Within GGA-PBEsol, wurtzite AlN with Zn on 8.33% of the cation sites and Hf on 8.33% of the cation sites ((0001) film at +3% biaxial strain, one quasi-random Al40Zn4Hf4N48 cell, uniform polarization reversal through the layered hexagonal structure) (remark: not checked against measurements) is found to have a switching barrier of 141.7 meV per formula unit, an energy of the reversed state relative to the start, with the dopants left in place of -1.7 meV per formula unit and a spontaneous polarization (half the charge switched along c) of 107.9 μC/cm².
Within LDA, Mg- and W-codoped o-ZrO₂ (Pca2₁), Mg at 3.12% and W at 3.12% of the cation sublattice (stress-free, one quasi-random Zr30MgWO64 cell, lowest unconstrained path found for polarization reversal in 32 formula units) (remark: not checked against measurements) is found to have a switching barrier of 22.0 meV per formula unit.
Hf₀.₅Zr₀.₅O₂ (Pca2₁) ((011) film at +3% biaxial strain, one quasi-random Hf16Zr16O64 cell, lowest unconstrained path found for polarization reversal in 32 formula units) was studied in GGA-PBEsol (remark: not checked against measurements; the path passes a structure below both polar states), where its switching barrier equals 19.1 meV per formula unit.
AlN (wurtzite), Mg content 8.33% and Si content 8.33% of cation sites ((0001) film at +1% biaxial strain, one quasi-random Al40Mg4Si4N48 cell, lowest unconstrained path found for polarization reversal in 48 formula units) was studied in GGA-PBEsol (remark: not checked against measurements), where its switching barrier equals 81.2 meV per formula unit.
Within GGA-PBEsol, polar orthorhombic (Pca21) HfO2 with Ce on 6.25% of the cation sites ((001) film at +3% biaxial strain, one quasi-random Hf30Ce2O64 cell, lowest unconstrained path found for polarization reversal in 32 formula units) (remark: not checked against measurements; the path passes a structure below both polar states; its saddle is one of uniform reversal) is found to have a switching barrier of 5.1 meV per formula unit.
Al₀.₆₇Sc₀.₃₃N (wurtzite), Zn content 2.08% and Si content 2.08% of cation sites (stress-free, one quasi-random Al30Sc16SiZnN48 cell, uniform polarization reversal through the layered hexagonal structure) was studied in r²SCAN (remark: not checked against measurements), where its switching barrier equals 96.4 meV per formula unit, its energy of the reversed state relative to the start, with the dopants left in place equals 7.5 meV per formula unit and its spontaneous polarization (half the charge switched along c) equals 112.2 μC/cm².
wurtzite Zn0.67Mg0.33O with Ge on 4.17% of the cation sites and compensating vacancies on 4.17% of the cation sites (stress-free, one quasi-random Zn28Mg16Ge2O48 cell, uniform polarization reversal through the layered hexagonal structure) was studied in HSE06 on r2SCAN+rVV10 geometries (remark: not checked against measurements), where its switching barrier equals 40.8 meV per formula unit.
La- and V-codoped o-HfO₂ (Pca2₁), La at 9.38% and V at 9.38% of the cation sublattice (stress-free, one quasi-random Hf26La3V3O64 cell, lowest unconstrained path found for polarization reversal in 32 formula units) was studied in r2SCAN+rVV10 (remark: not checked against measurements; the polar phase is strongly distorted; the path passes a structure below both polar states), where its switching barrier equals 26.0 meV per formula unit.
Ce-doped polar orthorhombic Hf₀.₅Zr₀.₅O₂ (Pca2₁) with Ce on 12.5% of cation sites ((001) film at 0% biaxial strain, one quasi-random Hf14Zr14Ce4O64 cell, uniform polarization reversal through the tetragonal structure) was studied in r²SCAN (remark: not checked against measurements), where its switching barrier equals 43.6 meV per formula unit, its energy of the reversed state relative to the start, with the dopants left in place equals 3.5 meV per formula unit and its spontaneous polarization (half the charge switched along c) equals 46.2 μC/cm².
Within LDA, GaN (wurtzite), Li content 8.33% and Zr content 16.7% of cation sites (stress-free, one quasi-random Ga36Zr8Li4N48 cell, lowest unconstrained path found for polarization reversal in 48 formula units) (remark: not checked against measurements) is found to have a switching barrier of 82.4 meV per formula unit.
ZrO₂ (Pca2₁) ((011) film at -1% biaxial strain, uniform polarization reversal through the tetragonal structure) was studied in r2SCAN+rVV10 (remark: not checked against measurements), where its switching barrier equals 41.3 meV per formula unit, its spontaneous polarization (half the charge switched along c) equals 55.9 μC/cm² and its spontaneous polarization (normal to the film) equals 39.9 μC/cm².
Within r²SCAN, GaN (wurtzite), Sr content 4.17% and Ge content 4.17% of cation sites (stress-free, one quasi-random Ga44Sr2Ge2N48 cell, lowest unconstrained path found for polarization reversal in 48 formula units) (remark: not checked against measurements) is found to have a switching barrier of 102.9 meV per formula unit.
La- and Mo-codoped o-ZrO₂ (Pca2₁), La at 12.5% and Mo at 6.25% of the cation sublattice (stress-free, one quasi-random Zr26La4Mo2O64 cell, lowest unconstrained path found for polarization reversal in 32 formula units) was studied in LDA (remark: not checked against measurements; the path passes a structure below both polar states; its saddle is one of uniform reversal), where its switching barrier equals 2.6 meV per formula unit.
Within LDA, wurtzite ZnS containing 25 at.% calcium relative to total cations (stress-free, one quasi-random Zn36Ca12S48 cell, uniform polarization reversal through the layered hexagonal structure) (remark: not checked against measurements) is found to have a switching barrier of 197.7 meV per formula unit, an energy of the reversed state relative to the start, with the dopants left in place of 7.6 meV per formula unit and a spontaneous polarization (half the charge switched along c) of 55.9 μC/cm².
vacancy-compensated In-doped Pca2₁ HfO₂, In on 6.25% of cation sites and vacancies on 1.56% of O sites ((001) film at +2% biaxial strain, one quasi-random Hf30In2O63 cell, uniform polarization reversal with oxygen crossing the cation planes, through Pbcm) was studied in HSE06 on r2SCAN+rVV10 geometries (remark: not checked against measurements), where its switching barrier equals 214.1 meV per formula unit.
Pca2_1 ZrO₂ with 12.5 cat.% Al clustered on adjacent cation sites and compensating V_O on 3.12% of O sites (stress-free, Zr28Al4O62 cell, lowest unconstrained path found for polarization reversal in 32 formula units) was studied in r²SCAN (remark: not checked against measurements), where its switching barrier equals 27.0 meV per formula unit.
polar orthorhombic (Pca21) HfO2 with La on 6.25% of the cation sites and compensating vacancies on 1.56% of the O sites ((111) film at 0% biaxial strain, one quasi-random Hf30La2O63 cell, uniform polarization reversal with the polar and spacer layers swapping roles) was studied in HSE06 on r2SCAN+rVV10 geometries (remark: not checked against measurements; another path to the same state is lower), where its switching barrier equals 64.7 meV per formula unit.
Within r2SCAN+rVV10, polar orthorhombic (Pca21) ZrO2 with Y on 3.12% of the cation sites and H on 1.56% of the anion sites (stress-free, one quasi-random Zr31YO63H cell, uniform polarization reversal with the polar and spacer layers swapping roles) (remark: not checked against measurements) is found to have a switching barrier of 44.9 meV per formula unit, an energy of the reversed state relative to the start, with the dopants left in place of 11.0 meV per formula unit and a spontaneous polarization (half the charge switched along c) of 52.1 μC/cm².
Within r2SCAN+rVV10, polar orthorhombic (Pca21) ZrO2 with Sc on 12.5% of the cation sites and Mo on 6.25% of the cation sites (stress-free, one quasi-random Zr26Sc4Mo2O64 cell, lowest unconstrained path found for polarization reversal in 32 formula units) (remark: not checked against measurements) is found to have a switching barrier of 14.1 meV per formula unit.
Within r²SCAN, vacancy-compensated Be-doped Pca2₁ Hf₀.₅Zr₀.₅O₂, Be on 3.12% of cation sites and vacancies on 1.56% of O sites ((111) film at +2% biaxial strain, one quasi-random Zr16Hf15BeO63 cell, uniform polarization reversal with oxygen crossing the cation planes, through Pbcm) (remark: not checked against measurements) is found to have a switching barrier of 169.1 meV per formula unit, an energy of the reversed state relative to the start, with the dopants left in place of 2.2 meV per formula unit and a spontaneous polarization (half the charge switched along c) of 76.7 μC/cm².
Ce-doped polar orthorhombic ZrO₂ (Pca2₁) with Ce on 6.25% of cation sites ((001) film at +2% biaxial strain, one quasi-random Zr30Ce2O64 cell, uniform polarization reversal with oxygen crossing the cation planes, through Pbcm) was studied in r2SCAN+rVV10 (remark: not checked against measurements), where its switching barrier equals 137.6 meV per formula unit, its energy of the reversed state relative to the start, with the dopants left in place equals -0.1 meV per formula unit and its spontaneous polarization (half the charge switched along c) equals 71.6 μC/cm².
Within HSE06 on r2SCAN+rVV10 geometries, Sn-doped polar orthorhombic ZrO₂ (Pca2₁) with Sn on 6.25% of cation sites ((001) film at 0% biaxial strain, one quasi-random Zr30Sn2O64 cell, uniform polarization reversal with the polar and spacer layers swapping roles) (remark: not checked against measurements) is found to have a switching barrier of 36.4 meV per formula unit.
orthorhombic Pca2_1 ZrO₂:Sr (3.12% of cation sites) with compensating vacancies on 1.56% and additional uncompensated vacancies on 3.12% of the O sites (stress-free, one quasi-random Zr31SrO61 cell, uniform polarization reversal with the polar and spacer layers swapping roles) was studied in GGA-PBEsol (remark: not checked against measurements), where its switching barrier equals 39.8 meV per formula unit, its energy of the reversed state relative to the start, with the dopants left in place equals 29.0 meV per formula unit and its spontaneous polarization (half the charge switched along c) equals 47.3 μC/cm².
Within LDA, AlN (wurtzite), Ca content 8.33% and Hf content 8.33% of cation sites ((0001) film at +1% biaxial strain, one quasi-random Al40Ca4Hf4N48 cell, uniform polarization reversal through the layered hexagonal structure) (remark: not checked against measurements) is found to have a switching barrier of 257.8 meV per formula unit, an energy of the reversed state relative to the start, with the dopants left in place of 13.3 meV per formula unit and a spontaneous polarization (half the charge switched along c) of 117.1 μC/cm².